MS2 gives rutile hafnium oxide (P4<sub>2</sub>/mnm) (remark: doubtful: it includes the strain energy of another functional's geometry) an energy difference ΔE with respect to the P21/c phase of 52.05 meV atom⁻¹.